Computed values

When SrCaW2O8 (space group I-4m2, tetragonal) is calculated with r2SCAN, the avg. Bader charge (Sr) is 1.68 e, the avg. Bader charge (Ca) is 1.69 e, the avg. Bader charge (W) is 2.92 e and the avg. Bader charge (O) is -1.15 e.